Simulation summary

According to r2SCAN meta-GGA, GeWO5 (Pm) has a mean distance from the Ge site to its 6 nearest neighbours of 1.919 Å.

At the DFT (PBE) level, ordered AlP₀.₅Sb₀.₅ (No. 160) (+0.5% (0001) biaxial strain) (remark: without LO-TO splitting) shows a highest zone-center phonon of 404 cm-1.